Simulation summary

AlSn2Se5F in P21/c | r²SCAN+rVV10 | calculated band gap: 0.98 eV
antimony selenide in P31m | hybrid DFT (HSE06) | calculated band gap: 1.38 eV; vs lab value: Sb2Se3 (orthorhombic, Pnma): band gap = 1.2 eV (0 K, approximate)
Au4La3 in R-3 | DFT (r2SCAN) | calculated band gap: 0.00 eV
Cs2I6SnSr in C2/m | DFT (r2SCAN) | calculated band gap: 2.46 eV